Crystal	Space group	Theory	Result
Be4IrGa	F-43m	DFT-r2SCAN	calculated E_gap 0.40 eV
Ca3Li2Al	P4/mmm	DFT-PBEsol	c-axis resistivity scaling figure of merit (ρ_0λ) 18.23 10⁻¹⁶ Ω m²